crystal & space group & system & method & atomic volume [Å³ per atom] \\
\hline
Sn$_2$PtSe$_6$ & P$\bar{3}$m1, trigonal & - & r2SCAN+rVV10 & 25 \\
Hg$_4$STe$_3$ & P$\bar{4}$3m, cubic & +0.75% biaxial strain in the (001) plane & GAM & 37 \\
Ti$_2$AlN & P6$_3$/mmc, hexagonal & - & r²SCAN & 13 \\
MnCo$_{15}$ & Pm$\bar{3}$m, cubic & - & PBEsol & 11 \\